DFT results

ZrO₂ (No. 137), hydrogen at an interstitial site (Hᵢ), chemical potentials referenced to the elemental phases
functional: rev-vdW-DF2 with HSE06 band edges
remark: not checked against measurements
ΔHf (EF = E_VBM + Eg/2): 0.60 eV
favoured charge state with the Fermi energy at the middle of the band gap: 1 e

AlAs, magnesium at an interstitial site (Mgᵢ), chemical potentials referenced to the elemental phases
functional: rev-vdW-DF2 with HSE06 band edges
remark: a lower state may be missing; not checked against measurements
ΔHf (EF = E_VBM + Eg/2): 1.26 eV
favoured charge state with the Fermi energy at the middle of the band gap: 2 e

ZnInGaO₄ (No. 160), bismuth-on-zinc substitution (BiZn), chemical potentials referenced to the elemental phases
functional: r²SCAN with HSE06 band edges
remark: not checked against measurements
ΔHf (EF = E_VBM + Eg/2): 1.22 eV
favoured charge state with the Fermi energy at the middle of the band gap: 1 e

C (No. 227), substitutional titanium (TiC), chemical potentials referenced to the elemental phases
functional: HSE06
remark: a hybrid suits this metal reservoir poorly; not checked against measurements
ΔHf (EF = E_VBM + Eg/2): 8.87 eV
favoured charge state with the Fermi energy at the middle of the band gap: 0.00 e
E_f(q = +1, EF = E_VBM): 8.86 eV
E_f(q = 0, EF = E_VBM): 8.87 eV
E_f(q = -1, EF = E_VBM): 12.99 eV